Computed values

monoclinic zirconia, calcium-for-zirconium substitution (Ca_Zr), charge -1, spin 1/2, about C1 symmetry, nucleus: Zr with 7 O at 2.03 to 2.31 Å, 4.55 Å from the atom with the most spin
functional: DD-PBE0 on HSE06 geometries
remark: this charge is never the stable one; the isotropic part is numerically unsure by about 3 MHz; the isotropic part lacks core polarization
isotropic ⁹¹Zr hyperfine coupling a: -0.56 MHz